First-principles data

We ran r2SCAN on r2SCAN+rVV10 geometries on a surface Cu atom (bonded to 9 Cu, and to Cl of the adsorbate; level with the adsorbate-free surface's top heavy atom; one of 10 alike) beside reacted SnCl4 (split into Cl2Sn (on Cu) and 2 × Cl (on Cu)) on bare Cu(111) (coverage 1.14 per nm²) (remark: other products may be lower) and found that its ground-state Bader charge of Cu is 0.15 e, its Bader charge on core-ionised Cu, counting the hole's positive charge is 0.65 e and its range of initial-state Cu 2p3/2 core-level shifts among like atoms (max − min) is 0.13 eV.